Computed values

CuI6Zr (space group C2, no. 5) | r²SCAN+U+rVV10 | average spin moment ms per Cu site including the moments it induces: 1 μ_B
AgGaCr4Se8 (space group F-43m) | DFT (r2SCAN) | average spin moment ms per Cr site including the moments it induces: 3 μ_B
NiIr (space group P4/nmm) | DFT (r2SCAN) | average spin moment ms per Ni site including the moments it induces: 0.87 μ_B
Ag2F6NiZn (space group P-1, no. 2) | r²SCAN+U | average spin moment ms per Ni site including the moments it induces: 2 μ_B
K2FeF5·H2O (space group C2/c, no. 15) | r²SCAN+U | average spin moment ms per Fe site including the moments it induces: 5 μ_B
InIrO4 (space group I4_1md, no. 109) | DFT (r2SCAN) | average spin moment ms per Ir site including the moments it induces: 1.32 μ_B
MnPS (space group Pmn2_1, no. 31) | DFT (r2SCAN) (remark: With all its spins parallel, the crystal lies 3.5 meV per spin above this order in r2SCAN, which is far less than in the model. So its spins don't follow the model, and none of these values can be relied on) | average spin moment ms per Mn site including the moments it induces: 3.75 μ_B
FeZn13 (space group C2/m) | DFT (r2SCAN) | average spin moment ms per Fe site including the moments it induces: 1.5 μ_B
F6FeSn (space group C2/m, no. 12) | r²SCAN+U | average spin moment ms per Fe site including the moments it induces: 4 μ_B
EuO6Ta2 (space group Pnma, no. 62) | r²SCAN+U | average spin moment ms per Eu site including the moments it induces: 6.99 μ_B
Ba2LaO6W (space group C2/m, no. 12) | r²SCAN+U | average spin moment ms per W site including the moments it induces: 1 μ_B
CoCuMnO4 (space group C222_1, no. 20) | DFT (r2SCAN) | average spin moment ms per Cu site including the moments it induces: 0.92 μ_B | average spin moment ms per Mn site including the moments it induces: 2.93 μ_B